compound  symmetry  system  functional  remark  result  experiment
C₂₂H₁₂S₂  P2₁  pressure: 6 GPa  rVV10  -  theoretical band gap 1.0 eV  -
Al₈Pt₂Rh₃Ir₃  Fmm2  ordered Fmm2 structure with 43% unlike-atom pairs  LDA+SOC  doubtful: it includes the strain energy of another functional's geometry  energy of formation -1.0 eV per atom  -
Mo2Ru3Ni3  P-6m2  -  HSE12s  -  theoretical band gap 0.0 eV  -
Ir₈Ru  I4/mmm  +1.5% strain applied along the [100] axis  r2SCAN  -  volume 14 Å³ per atom  -
La2Ni2SnSiAs2  P4mm  -0.5% biaxial strain in the (001) plane  PET-MAD-S 1.6 (machine-learned potential)  -  volume 21 Å³ per atom  -
LaScAg2Cd2Sb4  P3m1  -  PBEsol  -  energy of formation -0.4 eV per atom  -
GaCu₂AuLu₄  R3̄m  -  MACE-MPA-0 (machine-learned potential)  -  elastic constant C44 41.74 GPa; Poisson's ratio (Hill average) 0.269; longitudinal speed of sound in a polycrystal 3.530 km/s; transverse speed of sound in a polycrystal 1.983 km/s; elastic Debye temperature 239.0 K  -
C₅FeS₅  C2/c  -  CAM-B3LYP  -  theoretical smallest direct gap 5.760 eV  -
CdLiLaAs₂  P3m1  -  mTASK  -  theoretical band gap 1.8 eV  -
ordered VS₀.₅Se₁.₅  Pmn2₁  -  HSE06  -  largest spin moment on one atom 1.447 μB  -
NOBrF4  I4cm  at 1 GPa  HSE06+D3  doubtful: two programs disagree under rev-vdW-DF2  hole mass (harmonic mean over directions) 7.966 m_e  -
C₂I₄O₂Pt₂  C2/c  ε_biax = -0.75% in the (001) plane  r²SCANh  -  theoretical band gap 2.4 eV  -
AlNa₂F₆  P3̄m1  pressure: 15 GPa  LDA  -  density of states within about 0.2 eV of the Fermi level 0.846 states/eV per atom  -
HgZn₂Te₃  P1  +2.4% strain applied along the [001] axis  r²SCANh  -  theoretical smallest direct gap 1.075 eV  -
Sr₂GeS₃  C2/c  -  LDA  -  energy of formation -1.6 eV per atom  -
InSe (indium monoselenide)  C2/m  ε_biax = -1.5% in the (100) plane  rVV10  doubtful: it relaxed to a cell whose proportions differ from the given one's by over 8%  hole mass (harmonic mean over directions) 0.243 m_e; energy relative to the unstrained cell 2.091 meV/atom; mean in-plane stress, positive in tension -0.822 GPa  unstrained InSe (hexagonal): hole mass = 0.5 m_e (in the basal plane)